Crystal & Space group & Case & Theory & Remark & Result \\
\hline
bond scission in adsorbed H2O2 to give 2 OH* on W(110) & - & - & harmonic transition-state theory on rev-vdW-DF2 & this method missed its lab check on barriers; no saddle, as the path falls straight to the products; a reactant or product has no intact minimum & common logarithm of the rate constant of the back reaction in s⁻¹ per site, at 300 °C and unit coverages -30.0 \\
ordered Ga0.75Al0.25P & P-43m, #215 & Mn_Ga, alloy with ordered site occupancies & r2SCAN with HSE06 band edges & this method missed its lab check & maximum stable charge state, q_max 1 e; q_min (lowest stable charge state) -1 e \\